{"formula": "Al(CH3)2Cl + IrF6 → Al(CH3)2ClF + IrF5 reaction with all species adsorbed on Al/Ir-terminated IrAl(110)", "xc": "r²SCAN+rVV10//rev-vdW-DF2", "remark": "the same calculation in rev-vdW-DF2 missed its lab check; the surface itself rearranges; further bonds break past the saddle", "activation barrier from reactants adsorbed at infinite separation [eV]": 0.25}
{"formula": "reaction of Mo(CH2CHCH2)* with H* forming Mo* and CH3CHCH2* on Mo(321)", "xc": "optB88-vdW//rev-vdW-DF2", "remark": "the same calculation in rev-vdW-DF2 missed its lab check; the saddle is only one stage's, and another may be higher; DFT didn't follow the whole path", "activation barrier from reactants adsorbed at infinite separation [eV]": 1.22}